Crystal & Symmetry & Case & Theory & Result \\
\hline
hexagonal RhAl$_{3}$ & P6$_{3}$/mmc, hexagonal & nickel on the aluminum site (3-fold site), 1 out of 24 & DFT-r2SCAN & lattice parameter along the a axis 4.241 Å; length of lattice vector c 7.753 Å; mean dopant–neighbour distance over the 3 closest atoms 2.549 Å; per-atom volume change ΔV/V$_{0}$ -0.538 % \\
cubic PtNiAl$_{2}$(110) surface & Fm$\bar{3}$m, cubic & 8.4 Å thick film & EAM (force field) & surface energy γ 1.1 J m-2 \\